First-principles data

HSE06 run on (11-20)-oriented CdZn4S5 surface [P3m1], CdZn4S5-terminated, with CdZn4S5 beneath, from the bulk band edges finished: ionization energy = 6.34 eV
HSE06 run on (10-11)-oriented La2FeAlO6 surface [R-3], O-terminated, with half a plane of Al and LaO beneath, from the bulk band edges finished: ionization energy = 7.03 eV